Simulation summary

RhNiCu₆ (space group P4/mmm), neutral vacant copper site (Va_Cu) (next to 8 Cu and 4 Ni), 32-atom cell / DFT-PBEsol / N(E) within ~0.4 eV of EF 0.864 states/eV per atom
CsCl-type VRu, substitutional germanium impurity at the vanadium site (Ge_V), 25% Ge / optB88-vdW (remark: doubtful: the cells may be in different spin or electronic states, so their differences needn't come from the stated change) / N(E) within ~0.4 eV of EF 1.201 states/eV per atom